Computed values

Formula  System  Functional  Remark  Segregation energy E$_{seg}$, referenced to the lowest-energy site in bulk Mo (negative means segregation is favorable) [eV]
O interstitial at the asymmetric Σ27 (1 $\bar{4}$ 1)/($\bar{1}$1 $\bar{4}$ 5) grain boundary in bcc Mo (θ = 35.4°)  rank 36 among 87 sites, lowest MLIP energy first, solute density 0.79 nm⁻²  DFT (r2SCAN)  not checked against measurements  -1.49